Simulation summary

crystal, system, functional, remark, bond cleavage energy at 0 K [eV]
NiHF → NiF + H (gas phase), -, ωB97M-V//ωB97X-D3(BJ), not checked against measurements, 2.76
the gas-phase dissociation Ru(dmae)2 → Ru(dmae) + dmae, dmae: 2-dimethylaminoethoxo, r2SCAN-D4//ωB97X-D3(BJ), not checked against measurements; a ground state's spin is unsure, 4.89
gas-phase dissociation GeH2(SMe2) → GeH(SMe2) + H, -, ωB97M-V//ωB97X-D3(BJ), not checked against measurements, 2.98
ReOF5 → ReOF4 + F (gas phase), -, PBE0-D3(BJ)//ωB97X-D3(BJ), not checked against measurements, 2.68
gas-phase dissociation Cu(OMe)2 → Cu(OMe) + OCH3, -, ωB97M-V//ωB97X-D3(BJ), not checked against measurements; the double hybrid and the other functionals disagree, 2.46
gas-phase dissociation SiMe3(OH) → SiMe2(OH) + CH3, -, r2SCAN-D4//ωB97X-D3(BJ), not checked against measurements, 3.65
RhH(PF3)2 → Rh(PF3)2 + H (gas phase), -, r2SCAN-D4//ωB97X-D3(BJ), not checked against measurements, 2.76
gas-phase dissociation BMe2(SiCl3) → BMe2 + SiCl3, -, PBE0-D3(BJ)//ωB97X-D3(BJ), not checked against measurements, 3.70
dissociation of gaseous SnH3(NH2) into SnH3 and NH2, -, B2GP-PLYP-D3(BJ)//ωB97X-D3(BJ), not checked against measurements, 3.11
the gas-phase dissociation AlH2(NCO) → AlH(NCO) + H, -, r2SCAN-D4//ωB97X-D3(BJ), not checked against measurements, 3.41
dissociation of gaseous Nb(NH2)2 into Nb(NH2) and NH2, -, r2SCAN-D4//ωB97X-D3(BJ), not checked against measurements, 3.81
the gas-phase dissociation GaH2Et → GaH2 + C2H5, -, CCSD(T)//ωB97X-D3(BJ), not checked against measurements, 3.05
the gas-phase dissociation LaCl3(NCMe) → LaCl2(NCMe) + Cl, NCMe: acetonitrile, PBE0-D3(BJ)//ωB97X-D3(BJ), not checked against measurements, 4.91
gas-phase dissociation n-C6H14 → nBu + C2H5, parent molecule: hexane, PBE0-D3(BJ)//ωB97X-D3(BJ), not checked against measurements, 3.58
PF3 → PF2 + F (gas phase), -, PBE0-D3(BJ)//ωB97X-D3(BJ), not checked against measurements, 5.42
gas-phase dissociation GaMe(NMe3) → GaMe + NMe3, -, ωB97M-V//ωB97X-D3(BJ), not checked against measurements, 0.45
CHClBr2 → CHClBr + Br (gas phase), -, B2GP-PLYP-D3(BJ)//ωB97X-D3(BJ), not checked against measurements, 2.47
CH3OO → OCH3 + O (gas phase), parent molecule: methylperoxyl radical, PBE0-D3(BJ)//ωB97X-D3(BJ), not checked against measurements, 2.60
bond breaking in a free NiCl molecule to give neutral Ni and Cl atoms, -, PBE0-D3(BJ)//ωB97X-D3(BJ), not checked against measurements; the double hybrid and the other functionals disagree, 3.75
the gas-phase dissociation HfF4(NCMe) → HfF3(NCMe) + F, NCMe: acetonitrile, PBE0-D3(BJ)//ωB97X-D3(BJ), not checked against measurements, 6.22
gas-phase dissociation ZnCl(OMe) → Zn(OMe) + Cl, -, r2SCAN-D4//ωB97X-D3(BJ), not checked against measurements, 4.41
gas-phase dissociation GaH(OMe) → Ga(OMe) + H, -, r2SCAN-D4//ωB97X-D3(BJ), not checked against measurements, 1.19
Ga–SiH3O bond cleavage in gas-phase Ga(OSiH3), -, PBE0-D3(BJ)//ωB97X-D3(BJ), not checked against measurements, 4.86
gas-phase dissociation PH2(NEt2) → PH(NEt2) + H, -, B2GP-PLYP-D3(BJ)//ωB97X-D3(BJ), not checked against measurements, 3.00
gas-phase dissociation Pd(allyl)(OH) → Pd(allyl) + OH, -, B2GP-PLYP-D3(BJ)//ωB97X-D3(BJ), not checked against measurements, 3.51
CH2 → CH + H (gas phase), -, PBE0-D3(BJ)//ωB97X-D3(BJ), not checked against measurements, 4.50
InHCl2 → InCl2 + H (gas phase), -, ωB97M-V//ωB97X-D3(BJ), not checked against measurements, 2.89
SiOCl(OH) → SiCl(OH) + O (gas phase), -, ωB97M-V//ωB97X-D3(BJ), not checked against measurements, 5.42
dissociation of gaseous Co(CO)4 into Co(CO)3 and CO, -, ωB97M-V//ωB97X-D3(BJ), not checked against measurements, 1.07
the gas-phase dissociation NiCl(NH2) → NiCl + NH2, -, PBE0-D3(BJ)//ωB97X-D3(BJ), not checked against measurements, 3.18
dissociation of gaseous BH3(AsH3) into BH3 and AsH3, -, r2SCAN-D4//ωB97X-D3(BJ), not checked against measurements, 0.76
gas-phase dissociation HfCl4(PMe3) → HfCl4 + PMe3, -, ωB97M-V//ωB97X-D3(BJ), not checked against measurements, 1.05